Ni2Al3 in P-3m1, Cl migration by the interstitial mechanism by r2SCAN meta-GGA (remark: not checked against measurements; the lowest interstitial has a host atom off its site, which may take a high barrier to reach; in the undisturbed crystal it would dissolve less, bind to vacancies much more strongly and perhaps move faster; one hop wasn't confirmed by a DFT saddle, so a barrier may be higher; reaching this path from the most stable site may cost more) -> migration energy E_m within the (001) plane excluding ZPE 1.11 eV, energy barrier to diffusion parallel to the (001) plane including zero-point vibrational energy 1.10 eV
TiAlN2 in I4_1/amd, chlorine diffusing interstitially, stable configuration: substitutional Cl on the N sublattice plus the ejected N atom by r²SCAN+rVV10 on rescaled r²SCAN geometries (remark: not checked against measurements; the small cell strains the interstitial, raising its energy; the small cell strains the saddle, raising its energy; a lower path may have been missed; by separate channels that join only at a higher energy) -> migration energy E_m within the (001) plane excluding ZPE 3.64 eV, activation energy for migration in the (001) plane including r2SCAN zero-point energy 3.63 eV
Nb4N3 in I4/mmm, oxygen diffusing interstitially, stable configuration: substitutional O on the N sublattice plus the ejected N atom by r²SCAN+rVV10 on rescaled r²SCAN geometries (remark: not checked against measurements; the lowest interstitial has a host atom off its site, which may take a high barrier to reach; in the undisturbed crystal it would dissolve less, bind to vacancies more strongly and perhaps move faster; a lower path may have been missed; reaching this path from the most stable site may cost more) -> migration energy E_m within the (001) plane excluding ZPE 3.42 eV, activation energy for migration in the (001) plane including r2SCAN zero-point energy 3.41 eV